First-principles data

| Crystal | Case | Method | Remark | Energy difference from the polar Pca2_1 phase, E − E(Pca2_1) [meV per formula unit] |
|---|---|---|---|---|
| indium-doped tetragonal HfO2 (space group P42/nmc) with In on 6.25% of its cation sites and compensating vacancies on 1.56% of its O sites | relaxed lattice parameters and positions (zero stress), one Hf30In2O63 SQS, no configurational averaging | DFT-PBEsol | the same calculation in r2SCAN+rVV10 missed its lab check; the tetragonal cell is distorted, and is tetragonal only on average | 43.8 |
| Ga-Ta co-doped m-HfO2 (P21/c), 12.5 cat% Ga and 12.5 cat% Ta | relaxed lattice parameters and positions (zero stress), one Hf24Ga4Ta4O64 SQS, no configurational averaging | DFT-r2SCAN | not checked against measurements | -60.1 |
| HfO2 + 9.38 at.% Ce (cation basis), orthorhombic Pbca, antipolar | relaxed lattice parameters and positions (zero stress), one Hf29Ce3O64 SQS, no configurational averaging | DFT-r2SCAN | not checked against measurements | -9.4 |
| non-polar orthorhombic (Pbcn) HfO2 with Nb on 12.5% of the cation sites and N on 6.25% of the anion sites | stress-free, one quasi-random Hf28Nb4O60N4 cell | DFT-r2SCAN | not checked against measurements | 8.7 |
| gadolinium and niobium co-doped tetragonal-phase HfO2 (P42/nmc), at 3.12% and 3.12% of cation sites, respectively | relaxed lattice parameters and positions (zero stress), one Hf30GdNbO64 SQS, no configurational averaging | HSE06 on r²SCAN+rVV10 geometries | the same calculation in r2SCAN+rVV10 missed its lab check | 62.4 |
| antipolar orthorhombic (Pbca) Hf0.25Zr0.75O2 with Ce on 3.12% of the cation sites | stress-free, one quasi-random Zr24Hf7CeO64 cell | DFT-r2SCAN | not checked against measurements | -10.2 |
| Ti-doped monoclinic Hf0.5Zr0.5O2 (P21/c) with 12.5% of cation sites substituted | relaxed lattice parameters and positions (zero stress), one Hf14Zr14Ti4O64 SQS, no configurational averaging | DFT-r2SCAN | not checked against measurements | -59.0 |
| Sc,Nb co-doped antipolar orthorhombic Pbca HfO2 with 3.12% Sc and 3.12% Nb on the cation sites | relaxed lattice parameters and positions (zero stress), one Hf30ScNbO64 SQS, no configurational averaging | DFT (LDA) | not checked against measurements | -18.4 |